With HISS, we obtain for Cu3Hf2Sc (space group P4/mmm) (remark: without LO-TO splitting) a top zone-centre optical mode of 221 cm^-1. Calculations on BiLi2O4Sb (space group P2/m) with DFT-r2SCAN (remark: without LO-TO splitting) yield a top zone-centre optical mode of 443 cm^-1. Calculations on InRh2Ru (space group Fm-3m) with DFT-HSE06 yield an E_f of -0.24 eV per atom. With DFT-PBEsol, we obtain for Sr3Zn3BiAs2H3 (space group R3) (at 10 GPa) (remark: without LO-TO splitting) a top zone-centre optical mode of 1289 cm^-1. Calculations on CuTiW (space group P4/nmm) ((110)-plane biaxial strain: +1.2%) with BEEF-vdW yield a volume per atom of 15.2 Å³/atom. Calculations on Ba3O7Sr4 (space group Immm) (uniaxial [001] strain of -1.2%) with rigid-ion Morse (force field) yield a volume per atom of 18.6 Å³/atom. Calculations on SrPbF6 (space group R-3) with DFT-HSE06 yield an incompressibility of 36 GPa. Calculations on γ-CuTi-type AgTi (uniaxial [110] strain of +2.4%, laterally clamped) with DFT-r2SCAN yield a ⟨d_NN⟩ of 2.852 Å, a distance from titanium to the closest atom in its first coordination shell of 2.785 Å and a longest center-to-vertex distance in the Ti coordination polyhedron of 2.965 Å.